| crystal | symmetry | system | method | result | expt. |
|---|---|---|---|---|---|
| orthorhombic Sb3AsTe6 | Pmc21 | - | r2SCAN+rVV10 | density ρ 6.11 g/cm^3; E_compound − E_competing phases 40 meV/atom; cohesive energy 2.70 eV per atom | - |
| tetragonal YAgTe2 | P-421m | - | r2SCAN+rVV10 | density ρ 6.39 g/cm^3; E_compound − E_competing phases 2 meV/atom; cohesive energy 4.20 eV per atom | density 6.45 g/cm³ (tetragonal, AgGdTe2 type, X-ray) |
| HeTi6Si12 | C222 | no spin | r2SCAN meta-GGA | density ρ 3.97 g/cm^3; cohesive energy 4.66 eV per atom; electronic density of states at the Fermi level N(EF) 0.477 per eV per atom | - |
| Ru3Rh13 | Amm2 | - | r2SCAN meta-GGA | density ρ 12.46 g/cm^3; E_compound − E_competing phases 19 meV/atom; cohesive energy 5.59 eV per atom; electronic density of states at the Fermi level N(EF) 1.14 per eV per atom | - |
| cubic LiMgSb | F-43m | - | r2SCAN meta-GGA | density ρ 3.99 g/cm^3; E_compound − E_competing phases 255 meV/atom; cohesive energy 2.39 eV per atom; electronic density of states at the Fermi level N(EF) 0.17 per eV per atom | - |
| Mg2CrN3 | Cmc21 | - | r2SCAN+rVV10 | density ρ 3.46 g/cm^3; E_compound − E_competing phases 28 meV/atom; cohesive energy 4.52 eV per atom | - |
| Sr2CrTaO6 | Fm-3m | - | r2SCAN+U | density ρ 6.80 g/cm^3; E_compound − E_competing phases -61 meV/atom | - |
| hexagonal Ti4AgC3 | P63/mmc | - | GGA-PBEsol | density ρ 5.86 g/cm^3; E_compound − E_competing phases 40 meV/atom; electronic density of states at the Fermi level N(EF) 0.56 per eV per atom | - |
| NbSe2 | C2/m | - | r2SCAN+rVV10 | density ρ 6.31 g/cm^3; E_compound − E_competing phases 42 meV/atom; cohesive energy 5.03 eV per atom; electronic density of states at the Fermi level N(EF) 0.46 per eV per atom | NbSe2 (hexagonal, high-temperature form): density 6.46 g/cm³ |
| trigonal FeAl15Ge16O48 | P312 | - | r2SCAN meta-GGA | density ρ 4.23 g/cm^3; E_compound − E_competing phases 27 meV/atom; cohesive energy 5.62 eV per atom | - |
| orthorhombic TiS5 | Cmcm | - | rev-vdW-DF2 | density ρ 2.86 g/cm^3; electronic density of states at the Fermi level N(EF) 0.00 per eV per atom | - |
| L12 Ni3Pt | Pm-3m | - | r2SCAN meta-GGA | density ρ 12.96 g/cm^3; E_compound − E_competing phases -10 meV/atom; cohesive energy 5.00 eV per atom; electronic density of states at the Fermi level N(EF) 1.29 per eV per atom | - |